Calculated properties

- a-InGaZnO4 (low density, 5.24 g/cc), O atom (bonded to 1 In and 2 Ga; 2.38 Å from the defect) at an O vacancy holding one H (charge +1; as H on metal; the missing O was bonded to 2 In, 1 Ga and 1 Zn; nearest metals Ga at 1.8 Å, Zn at 2.0 Å, In at 2.5 Å, In at 3.1 Å and In at 3.7 Å): HSE06 on r²SCAN geometries (remark: such values missed their lab check; a learned potential made the glass) ¹⁷O quadrupolar coupling constant C_Q 4.50 MHz